Simulation summary

[r2SCAN on r2SCAN+rVV10 geometries] vacuum-separated HfO2 (001) slab containing 6 cation planes and constructed from the tetragonal structure (space group P42/nmc), indices based on a 3.6 × 3.6 × 5.2 Å unit cell, F substituted for 2 O per 25 Å² on each face, 2 F per O removed (remark: not checked against measurements; it may have no barrier to the lower form; only metastable): surface energy (mean of both faces, relative to the crystal and free HF and H2O at 0 K) = -0.99 J m⁻², relative energy (references: monoclinic P21/c bulk, free HF and free H2O, 0 K) = -114.4 meV per cation, E_sub per substitution of 2 F for one O on the pristine slab, using HF and producing H2O (negative when energetically favoured) = -1.964 eV, vacuum-level difference ΔE_vac between the two sides (absolute value) = 0.00 eV
[rev-vdW-DF2//r2SCAN+rVV10] α-AlF3(01-12) with a single AlF3 ad-unit, ligand transfer F* + SiCl4 → Cl* + SiFCl3, which hands Cl to the added Al atom (originally bonded to 5 F; already with 1 Cl in place of as many F), 1.92 nm² supercell (remark: not checked against measurements): reactant adsorption energy before reaction (negative means binding) = -0.48 eV, ΔE (separated reactants → separated products) = 0.03 eV, energy change from the separated reactants to the products as adsorbed, desorption not included = -0.80 eV, desorption energy of the product molecule = 0.82 eV
[scalar-relativistic ωB97M-V] free pair of neutral molybdenum and antimony atoms, collision: head-on, energy: CM frame, electronic state: lowest found (remark: not checked against measurements): closest-approach distance at 1000 eV = 0.705 Å, closest-approach distance at 3000 eV = 0.504 Å
[DFT (r2SCAN)] ZrN in Fm-3m, W migration by the vacancy mechanism, on Zr's site, paired with a vacancy of Zr: Bader charge on W in the most stable configuration = 1.39 e, local magnetic moment on W in the most stable configuration = 0.0 μ_B, relaxation volume Ω_rel of the lowest-energy state = -7.5 Å3, d_min(W-N) in the lowest-energy configuration = 2.24 Å
[B2GP-PLYP-D3(BJ)//ωB97X-D3(BJ)] ionizing collision of an electron with a free CoHCl2 molecule producing CoCl2 + H⁺ + 2e (remark: not checked against measurements; spin-contaminated): thermodynamic energy threshold E_thr at 0 K = 14.41 eV
[r2SCAN+rVV10] clean (100) surface of MgO following HBr adsorption to a coverage of 2.8 molecules/nm², removal of one surface atom as MgBr2(g), 1.41 nm² supercell (remark: not checked against measurements; a rebuilt layer, which a real surface needn't reach; an upper bound): removal energy of the most easily removed site found, with surface species providing any ligands = 3.40 eV
[a collision-limit estimate on r2SCAN-D4//PBE0-D3(BJ)] gas-phase reaction Ru(dmp)3 → Ru(dmp)2 + dmp, dmp: 3-dimethylaminopropyl (remark: not checked against measurements): upper-limit estimate of log10(k_∞ / s⁻¹) at T = 200 °C = 1.6, upper-limit estimate of log10(k_∞ / s⁻¹) at T = 300 °C = 5.1, upper-limit estimate of log10(k_∞ / s⁻¹) at T = 400 °C = 7.5
[RPBE ΔSCF on r2SCAN+rVV10 geometries] RuAl(110) (clean surface), C atom (bonded to 3 H and C) of intact adsorbed HNEtMe, at a coverage of 1.00/nm² (remark: not checked against measurements): core-level C 1s binding-energy shift (relative to C bonded to 3 H and C in gaseous HNEtMe, after adding the adsorbate-free surface's work function) = -1.08 eV